Simulation summary

[r2SCAN] copper gallium silicide Cu8GaSi2 (Immm, No. 71): theoretical density = 7.792 g cm⁻³, ⟨dNN⟩ = 2.415 Å, unit-cell parameter a = 3.836 Å, cell length b = 6.203 Å, unit-cell edge length c = 11.36 Å, average bond length from Si to its 10 closest atoms = 2.466 Å
[MS1] zirconium tin selenide ZrSn2Se6, 2D sheet: E_vac − E_CBM = 5.67 eV
[r2SCAN] chalcopyrite CuBSe2(110) surface, film thickness 9.3 Å: ionization potential = 5.26 eV
[EV93] Sr2OTe (P4/nmm), P substituting for Te, 1 in 8: total magnetic moment per cell = 0.994 μB
[r2SCAN] Mg2La3Ag intermetallic (P4/mmm, No. 123): volume = 30.1 A^3/atom
[PBEsol] Cu2ZnSiS3Te(010) surface (Cm, No. 8), film thickness 7.5 Å: E_vac − E_CBM = 3.80 eV
[r2SCAN] V10Si6C (P-31m, No. 162), substitutional Nb impurity at the vanadium site (site 3 of 3), on 1 of 20 sublattice sites: unit-cell parameter a = 7.127 Å, unit-cell edge length c = 4.810 Å, mean dopant–nearest-neighbour distance = 2.168 Å, relative change in volume per atom = 1.198 %
[MS1] Mg2STe (I-42d), (110) surface, 6.4 Å film: E_vac − E_CBM = 2.73 eV